{"compound": "In-Ga-Zn oxide (amorphous, 1:4:1 metal atomic ratio)", "system": "O atom (bonded to 1 In, 1 Ga and 2 Zn at 1.85 to 2.41 Å), defect-free, melt-quenched sample 4", "method": "HSE06 on r2SCAN geometries", "remark": "such values missed their lab check; a learned potential made the glass", "NQCC C_Q for ¹⁷O [MHz]": 3.49}
{"compound": "non-crystalline In-Ga oxide of metal composition In:Ga = 1:5", "system": "Ga atom (with a share of the trapped electrons; neighbours O at 1.84, 1.86 and 1.87 Å; nearest metal In at 2.58 Å; 1.82 Å from the defect) at an O vacancy holding one H (charge -1; as H on metal; the missing O was bonded to 1 In and 2 Ga; nearest metals Ga at 1.8 Å, In at 2.1 Å, Ga at 2.1 Å, Ga at 3.4 Å and Ga at 3.6 Å)", "method": "DFT (r2SCAN)", "remark": "a learned potential made the glass; metals trap two of the electrons, and in HSE06 such forms are almost never as stable as charge +1", "defect-induced increase in the s-electron population of the atom's sphere": 0.05}
{"compound": "ZrSi₂ thermal ALD on ZrSi₂(021), Si-terminated (axes c < a < b), ZrBr₄ dose followed by SiH₃N(CH₃)₂ dose", "system": "doses: 10 Pa for 2 s then 100 Pa for 10 s, with 5 s purges", "method": "a mean-field microkinetic model on r2SCAN+rVV10//rev-vdW-DF2 (worse than guessing on published processes)", "remark": "this model missed its lab check; some by-products' volatility is assumed; saturation is unsure, as dense layers rebuild the surface; no growth of ZrSi2, with solid Si3N4 favoured; that may be false, as this functional puts deposition too far uphill", "net GPC (Si, 100 °C) [atoms/nm²]": 0.00, "net GPC (Zr, 100 °C) [atoms/nm²]": 0.00, "net GPC (Si, 200 °C) [atoms/nm²]": 0.00, "net GPC (Zr, 200 °C) [atoms/nm²]": 0.00}
{"compound": "gas-phase protolysis Pt(CH3)3Cp + HCOOH → Pt(HCOO)(CH3)3 + CpH", "method": "ωB97M-V//ωB97X-D3(BJ)", "remark": "this method missed its lab check on activation energies; part of the path wasn't followed, so the barrier may be higher", "Δ‡H at 298 K (singlet PES, referenced to separated reactants) [kJ/mol]": 72.9}
{"compound": "In-Ga-Zn oxide (amorphous, 3:1:2 metal atomic ratio)", "system": "Zn atom (bonded to 4 O; 3.82 Å from the defect) at an O vacancy with one H 2.8 Å away (charge -1; as H on metal; the missing O was bonded to 1 In, 1 Ga and 2 Zn; the metals nearest to the vacant site are Ga at 1.5 Å, In at 1.8 Å, Zn at 2.7 Å, Zn at 2.9 Å and Zn at 3.0 Å)", "method": "DFT (r2SCAN)", "remark": "not checked against measurements; a learned potential made the glass; it may ionize in a larger cell; metals trap two of the electrons, and in HSE06 such forms are almost never as stable as charge +1; without the cell's charged background, about 0.2 eV higher per unit of positive charge; with the core hole its sign may differ", "initial-state chemical shift of the Zn 1s binding energy from its mean in the defect-free film [eV]": 0.40, "initial-state Zn 1s core-level shift (CLS) from the same atom's binding energy in the pristine structure [eV]": 0.10}
{"compound": "In-Ga-Zn oxide (amorphous, 2:1:3 metal atomic ratio)", "system": "In atom (bonded to 5 O; 2.80 Å from the defect) at an O vacancy holding two H (charge 0; as two H on metals; the missing O was bonded to 4 In; nearest metals In at 2.2 Å, In at 2.3 Å, In at 2.4 Å, In at 2.8 Å and Zn at 3.0 Å)", "method": "HSE06 on r2SCAN geometries", "remark": "such values missed their lab check, which had only other elements; a learned potential made the glass; the sign means little, as η is near 1", "C_Q(¹¹⁵In) [MHz]": -369}
{"compound": "3C-SiC", "space_group": "F-43m", "system": "Cu on C's site, charge +2, 1 unpaired electron, no free-carrier scattering, 1e20 defects/cm³", "method": "HSE06 (partly with r2SCAN force constants) + T-matrix and Boltzmann transport", "remark": "the same calculation in r2SCAN missed its lab check on dopants that give free carriers; the defect's scattering is probably a little low; leaves out scattering by the defect's spin or reorientation; may not be converged in the phonon mesh; rough, as its electronic state depends on the k-points", "lattice thermal conductivity reduction at 300 K [%]": 73, "extra thermal resistivity at T = 300 K [m K/kW]": 5.0}
{"compound": "bare Mo(110) surface", "system": "C atom (bonded to H, 2 C and Ru, and to Mo of the surface) of intact adsorbed (2,4-dimethylpentadienyl)(ethylcyclopentadienyl)ruthenium, adsorbate coverage of 0.89 per nm²", "method": "PBEsol ΔSCF on r2SCAN+rVV10 geometries", "remark": "not checked against measurements; partly dissociated, with a bond stretched by over 18%", "core-level C 1s binding-energy shift (relative to C bonded to H, 2 C and Ru in gaseous Ru(EtCp)(dmpd), 1.42, 1.43 and 2.20 Å from its heavy neighbours, after adding the adsorbate-free surface's work function) [eV]": -0.33}
{"compound": "dissociation of adsorbed Ni(CH₂CHCH₂)₂ into Ni(CH₂CHCH₂)(CH₂CHCH)* and H* on the Al/Ni-terminated (110) surface of NiAl at a H precoverage of 10.7 nm⁻²", "system": "cell cross-section 0.94 nm^2", "method": "RPBE//rev-vdW-DF2", "remark": "the layer rearranges into a higher form than its reference, and a lower one may exist; the reactant is unbound in this method, so this means little", "Ea from the adsorbed reactant [eV]": 1.46}
{"compound": "Si-I", "system": "nearest-neighbor S_Si–Pt_Si pair, total spin moment of 0 μB in the +2 charge state and 1 μB in the +1 charge state", "method": "DD-r2SCAN", "mass-weighted displacement ΔQ between charge states +2 and +1 [amu^½ Å]": 1.45, "maximum ionic displacement between the +2 and +1 charge states [Å]": 0.10}
{"compound": "hydroxylated (111) surface of bixbyite-type In₂O₃, bearing 3.4 bridging OH groups per square nanometre", "system": "reaction O-H* + Ti(OiPr)4 → O-Ti(OiPr)3* + iPrOH (first ligand exchange), periodic surface cell, 1.78 nm²", "method": "RPBE//r2SCAN+rVV10", "remark": "not checked against measurements; a more strongly bound state lies off this path", "energy of adsorption before reaction, with negative values for bound states [eV]": 0.81}
{"compound": "the aqueous cleavage of the Si-C bond of Si(OH)-CH2 at a corner of the cage Si4(CH2)6, whose other corners bear H (a cluster model of SiC) by OH⁻", "system": "3 further explicit waters, etchant at 1 mol/L, associative path", "method": "LC-ωPBE-D3(BJ)/SMD//B3LYP-D4", "remark": "this method missed its lab check", "relative Gibbs energy of the pre-reactive complex (25 °C, separated reactants as zero) [kJ/mol]": 5.1, "Gibbs energy of activation Δ‡G for TS1 measured from the isolated reactants (formation of the Si-O bond, 25 °C) [kJ/mol]": 98.2, "free energy of the adduct intermediate relative to the isolated reactants at 25 °C [kJ/mol]": 90.5, "relative free energy of TS2 at 25 °C (Si-C cleavage and H transfer, separated reactants taken as zero) [kJ/mol]": 144.1, "Gibbs free energy change from the separated reactants to the product complex at 25 °C [kJ/mol]": -61.5}
{"compound": "pristine Ru(0001)", "system": "band of the wag of H bonded to Ru and Si (mixed with the symmetric Ru-Si stretch of SiH bonded to three Ru; the lower in wavenumber of 2 such; one mode per cell) at the reacting site before the step Cl* + SiH3* → SiH3Cl (earlier: SiH3Cl dissociates at its bond to Cl), supercell cross-section 1.0 nm²", "method": "r2SCAN+rVV10", "remark": "such values missed their lab check in r2SCAN+rVV10", "harmonic frequency [cm^-1]": 383, "ω_harm (D in place of H) [cm^-1]": 284}
{"compound": "the gas-phase protolysis Sn(CH3)2(NH2)2 + NH3 → Sn(CH3)(NH2)3 + CH4", "method": "ωB97M-V//ωB97X-D3(BJ)", "reaction enthalpy ΔHr (298 K) [kJ/mol]": -24.0, "reaction free energy ΔG at 100 °C and 1 bar [kJ/mol]": -20.8, "reaction free energy ΔG at 200 °C and 1 bar [kJ/mol]": -20.4, "reaction free energy ΔG at 300 °C and 1 bar [kJ/mol]": -20.1, "reaction free energy ΔG at 400 °C and 1 bar [kJ/mol]": -19.8}
{"compound": "Pca2₁ HfO₂ with 6.25% Ca on cation sites, compensated by vacancies on 3.12% of O sites", "system": "(001) thin film, in-plane biaxial strain 0%, one Hf₃₀Ca₂O₆₂ quasirandom supercell, homogeneous ferroelectric switching along the polar/spacer layer-exchange path", "method": "r2SCAN+rVV10", "remark": "this method missed its lab check; real films switch at far lower fields", "Ec (intrinsic, max. path slope, forward) [MV/cm]": 11.0, "intrinsic Ec from the steepest slope of the path (backward) [MV/cm]": 6.1}
{"compound": "amorphous In-Zn oxide (In:Zn = 1:3)", "system": "O atom (bonded to 2 In and 1 Zn; 2.92 Å from the defect) at an O vacancy holding one H (charge -1; as H on metal; the missing O was bonded to 3 In and 1 Zn; nearest metals Zn at 1.8 Å, In at 1.9 Å, Zn at 2.0 Å, In at 2.8 Å and In at 3.7 Å)", "method": "DFT (r2SCAN)", "remark": "not checked against measurements; a learned potential made the glass; it may ionize in a larger cell; metals trap two of the electrons, and in HSE06 such forms are almost never as stable as charge +1; includes a lasting rearrangement of the glass; without the cell's charged background, about 0.2 eV higher per unit of positive charge; with the core hole its sign may differ", "initial-state chemical shift of the O 1s binding energy from its mean in the defect-free film [eV]": -0.27, "initial-state O 1s core-level shift (CLS) from the same atom's binding energy in the pristine structure [eV]": 0.01}
{"compound": "wurtzite AlN", "space_group": "No. 186", "system": "nearest-neighbor Si_Al–Ca_Al pair, defect charge +1, C1 point symmetry", "method": "PBEsol at r2SCAN's lattice", "⟨d(Si–N)⟩ over 2 N neighbors of the defect Si [Å]": 1.749}
{"compound": "monoclinic O₂Zr", "space_group": "No. 14", "system": "nearest-neighbor Ga_Zr–F_O pair, charge -2, on the O site with 3 Zr at 2.05 to 2.16 Å, atom: Ga with 5 O at 2.05 to 2.62 Å and 1 F at 2.34 Å, part of the defect", "method": "PBEsol ΔSCF on r2SCAN geometries", "remark": "such values missed their lab check, which had only other elements", "Ga 2p core-level binding energy shift relative to substitutional Ga on the Zr site in charge state -1 [eV]": -1.95}
{"compound": "zinc-blende GaAs", "space_group": "F-43m", "system": "Si on As's site next to interstitial Li, charge 0, C3v symmetry, local vibrational mode: the 2nd highest of 4, shared by the defect's Si and Li, 2-fold degenerate", "method": "DFT (r2SCAN)", "harmonic vibrational frequency [cm^-1]": 379, "harmonic wavenumber for a supercell of 64 lattice sites with single-k-point sampling [cm^-1]": 382, "harmonic wavenumber ν̃ of the ⁶Li-labeled defect (⁶Li replacing ⁷Li) [cm^-1]": 403, "ω_harm (defect ²⁸Si → ³⁰Si) [cm^-1]": 377}
{"compound": "non-crystalline Ga-Zn oxide of metal composition Ga:Zn = 2:1", "system": "Ga atom (bonded to 4 O; 3.06 Å from the defect) at interstitial H (charge +1; as a hydroxyl; nearest metals Ga at 2.2 Å, Ga at 2.4 Å, Ga at 2.6 Å, Ga at 3.1 Å and Zn at 3.3 Å)", "method": "LAK on r2SCAN geometries", "remark": "such values missed their lab check; a learned potential made the glass", "⁷¹Ga quadrupole coupling constant (C_Q) [MHz]": -15.3}
{"compound": "wurtzite GaN", "space_group": "P63mc", "system": "In on Ga's site next to interstitial Be, charge +2, Cs symmetry, local vibrational mode: the highest of 5, mainly a stretch of N-Be", "method": "RPBE at r2SCAN's lattice", "harmonic vibrational frequency [cm^-1]": 896}
{"compound": "α-cristobalite SiO2(101) with 4.9 single silanols per nm²", "system": "band of the twist of CH2 bonded to C and Ru (mixed with the rock of CH2 bonded to C and Ru; 2 modes per cell) at the reacting site after the step O-H* + Ru(EtCp)(dmpd) → O-Ru(dmpd)* + EtCpH (dmpd = 2,4-dimethylpentadienyl), 1.6 nm² cell", "method": "DFT (PBEsol)", "remark": "such values missed their lab check in r2SCAN+rVV10; the product may have lower forms", "intensity-weighted average harmonic wavenumber [cm^-1]": 820}
{"compound": "isolated Al atom on suspended defect-free single-layer 2H-WSe₂, strained 4% biaxially in tension", "method": "HSE06+rVV10 on r2SCAN+rVV10 geometries", "remark": "the same calculation in r2SCAN+rVV10 missed its lab check; at its deepest site the atom has taken the place of one W, which it pushed off", "−ΔE_ads at the most stable site, relative to the free atom [eV]": 2.17}
{"compound": "hydroxylated m-HfO₂(1̄11) with 2.3 terminal OH, 2.3 bridging OH and 2.3 H₂O per nm²", "system": "Xe atom (no bond to the surface) of reacted XeF2 (split into Xe (with no bond to the surface) and 2 × F (on Hf)), adsorbate coverage of 0.76 per nm²", "method": "PBEsol ΔSCF on r2SCAN+rVV10 geometries", "remark": "not checked against measurements; other products may be lower", "ΔEB(Xe 3d5/2) relative to Xe bound to 2 F in XeF₂(g) [eV]": -3.96}
{"compound": "the aqueous cleavage of the Si-O bond of Si(OH)3-OH by H3PO4", "system": "6 further explicit waters, etchant at 1 mol/L, associative path", "method": "PBE0-D3(BJ)/SMD//B3LYP-D4", "remark": "this method missed its lab check", "relative Gibbs energy of the pre-reactive complex (25 °C, separated reactants as zero) [kJ/mol]": 16.2, "Gibbs energy of activation Δ‡G for TS1 measured from the isolated reactants (formation of the Si-O bond, 25 °C) [kJ/mol]": 64.0, "relative free energy ΔG of the adduct IM1 at 25 °C (separated reactants taken as zero) [kJ/mol]": 54.4, "ΔG‡(TS2, H transfer) measured from the separated reactants at 25 °C [kJ/mol]": 59.0, "G_rel of intermediate 2 (adduct, 25 °C, reference: reactants at infinite separation) [kJ/mol]": 55.0, "G(TS3, Si-O breaking) − ΣG(isolated reactants) at 25 °C [kJ/mol]": 62.8}
{"compound": "clean Si₀.₅Ge₀.₅(100)-p(2×2) with buckled dimers", "system": "O atom (bonded to O, and to Ge of the surface) of intact adsorbed O3, adsorbate coverage of 0.82 per nm²", "method": "r2SCAN on r2SCAN+rVV10 geometries", "remark": "one random arrangement of the alloy; at best metastable, as a reacted form is lower", "net Bader charge of the oxygen atom in the ground state [e]": -0.53}
{"compound": "amorphous In-Ga-Zn oxide (In:Ga:Zn = 4:1:1)", "system": "O atom (bonded to 2 In and 1 Ga at 1.79 to 2.14 Å), defect-free, quenched sample 6", "method": "DFT (r2SCAN)", "remark": "such values missed their lab check; a learned potential made the glass", "NQCC C_Q for ¹⁷O [MHz]": 5.28, "asymmetry parameter η of the electric field gradient tensor": 0.55}
{"compound": "Al(CH₃)₃ on Al-terminated γ-TiAl(110) with 17.5 F nm⁻² preadsorbed", "system": "cell cross-section 1.37 nm^2", "method": "rev-vdW-DF2", "remark": "this method missed its lab check on clean surfaces; the surface itself rearranges; an adsorbed state may be short-lived; the layer has a lower arrangement that the search missed; the search may have missed a lower arrangement of the layer; may include a further rebuilding of the surface", "binding energy to the surface (negative if bound) [eV]": -0.79}
{"compound": "AlCo", "space_group": "No. 221", "system": "Br diffusing interstitially", "method": "RPBE + harmonic transition-state theory on rescaled r2SCAN geometries and vibrations", "remark": "not checked against measurements; run without spin, though r2SCAN would give the crystal moments; the small cell strains the interstitial, raising its energy; the small cell strains the saddle, raising its energy; most of the impurity would be trapped at vacancies, so a measured diffusivity would be lower", "base-10 logarithm of the diffusivity D (m²/s) at 100 °C": -12.9, "base-10 logarithm of the diffusivity D (m²/s) at 400 °C": -10.3, "base-10 logarithm of the diffusivity D (m²/s) at 800 °C": -9.1, "apparent activation energy of the diffusion coefficient at 400 °C [eV]": 0.43, "log10 D0 (D0 in m²/s, T = 400 °C)": -7.1}
{"compound": "Ag", "space_group": "No. 225", "system": "Cl diffusing interstitially", "method": "r2SCAN+rVV10 on rescaled r2SCAN geometries", "remark": "not checked against measurements", "migration energy for three-dimensional diffusion excluding zero-point energy [eV]": 0.30, "activation energy for three-dimensional migration including r2SCAN zero-point energy [eV]": 0.29}
{"compound": "bare TiN(100)", "system": "surface Ti atom (bonded to 5 N, and to C of the adsorbate; 0.2 Å above the adsorbate-free surface's top heavy atom) beside the adsorbed product of the step InMe3 → InMe2* + Me*, coverage 0.86 per nm²", "method": "PBEsol ΔSCF on r2SCAN+rVV10 geometries", "remark": "its lab check passed, but had no case like this; its calibration, in a metal, may not carry over; the product may have lower forms", "Ti 2p3/2 core-level binding energy (CLBE, Fermi-level reference, aligned to one measured peak) [eV]": 455.03}
{"compound": "alpha-quartz GeO₂", "system": "nearest-neighbor N_O–N_O pair, charge +1, spin 1/2, about C1 symmetry, nucleus: N with 1 N at 1.35 Å and 2 Ge at 1.95 to 1.96 Å, part of the defect and with the most spin", "method": "r2SCAN on HSE06 geometries", "remark": "in a test radical the isotropic part was over 25% off the all-electron value", "isotropic ¹⁴N hfcc [MHz]": 40.7, "axial part b of the ¹⁴N hyperfine interaction (A∥ = a_iso + 2b) [MHz]": 26.3}